Computed values

r²SCAN+U gives TlAlVF6 (Imma, No. 74) an average Bader charge of Tl of 0.91 e, an average Bader charge of Al of 2.64 e, an average Bader charge of V of 1.63 e and an average Bader charge of F of -0.87 e.
r²SCAN predicts that ZnSc2S4 (Fd-3m, No. 227) has an average Bader charge of Zn of 1.02 e, an average Bader charge of Sc of 1.88 e and an average Bader charge of S of -1.20 e.
r²SCAN gives ZrAu3Zn (C2/m) an average Bader charge of Zr of 1.81 e, an average Bader charge of Au of -0.77 e and an average Bader charge of Zn of 0.49 e.
r²SCAN+rVV10 gives NH4CdCl3 (Pnma, No. 62) an average Bader charge of N of -1.15 e, an average Bader charge of H of 0.49 e, an average Bader charge of Cd of 1.22 e and an average Bader charge of Cl of -0.68 e.
r²SCAN predicts that Zr2Ag3Al2 (Cmmm, No. 65) has an average Bader charge of Zr of 1.10 e, an average Bader charge of Ag of -0.45 e and an average Bader charge of Al of -0.42 e.
r²SCAN+U gives Al2V2O7 (C2/c, No. 15) an average Bader charge of Al of 2.58 e, an average Bader charge of V of 2.18 e and an average Bader charge of O of -1.36 e.
r²SCAN+rVV10 gives NaTlUS3 (P21/m) an average Bader charge of Na of 0.87 e, an average Bader charge of Tl of 0.56 e, an average Bader charge of U of 2.09 e and an average Bader charge of S of -1.17 e.
r²SCAN predicts that ScZrAl2 (Pmmm, No. 47) has an average Bader charge of Sc of 1.25 e, an average Bader charge of Zr of 0.73 e and an average Bader charge of Al of -0.99 e.
r²SCAN gives barium metatantalate (Pmma, No. 51) an average Bader charge of Ba of 1.69 e, an average Bader charge of Ta of 3.05 e and an average Bader charge of O of -1.30 e.
r²SCAN gives ZrPd4Zn2Ga (P4/mmm, No. 123) an average Bader charge of Zr of 1.74 e, an average Bader charge of Pd of -0.74 e, an average Bader charge of Zn of 0.32 e and an average Bader charge of Ga of 0.57 e.
r²SCAN+U gives Mg30AlVO32 (P4/mmm) an average Bader charge of Mg of 1.74 e, an average Bader charge of Al of 2.57 e, an average Bader charge of V of 0.98 e and an average Bader charge of O of -1.74 e.
r²SCAN+rVV10 gives Mg2Al2Se4S (P-3m1, No. 164) an average Bader charge of Mg of 1.70 e, an average Bader charge of Al of 2.21 e, an average Bader charge of Se of -1.53 e and an average Bader charge of S of -1.69 e.
r²SCAN+U predicts that kieserite-type FeSO4·H2O has an average Bader charge of Fe of 1.57 e, an average Bader charge of H of 0.65 e, an average Bader charge of S of 4.10 e and an average Bader charge of O of -1.39 e.
r²SCAN predicts that ScRhAs (Pnma, No. 62) has an average Bader charge of Sc of 1.59 e, an average Bader charge of Rh of -0.73 e and an average Bader charge of As of -0.86 e.
r²SCAN gives Hf4MnCuP2 (Pm, No. 6) an average Bader charge of Hf of 1.42 e, an average Bader charge of Mn of -0.98 e, an average Bader charge of Cu of -1.20 e and an average Bader charge of P of -1.75 e.
r²SCAN+U+rVV10 predicts that SrPb2MnCl8 (P2/m, No. 10) has an average Bader charge of Sr of 1.64 e, an average Bader charge of Pb of 1.35 e, an average Bader charge of Mn of 1.48 e and an average Bader charge of Cl of -0.73 e.